Within rev-vdW-DF2, H2O adsorbed on N-terminated ε-TaN(10-11) is found to have a shortest O–Ta bond length between adsorbate and surface of 2.25 Å and a largest O-H bond length inside the adsorbate of 0.99 Å. Within rev-vdW-DF2, O3 adsorbed on bare Ta(110) (coverage 0.81 per nm², reacted: split into 3 × O (on Ta), 2 O-O bonds opened) is found to have a shortest bond from adsorbate O to surface Ta of 2.02 Å.